Calculated properties

crystal & symmetry & functional & average distance d_avg from Ca to the 6 nearest atoms [Å] & average distance d_avg from Mg to the 6 nearest atoms [Å] \\
\hline
CaMg₂C₃N₆ & C2/m & GGA-PBEsol & 2.411 & 2.212 \\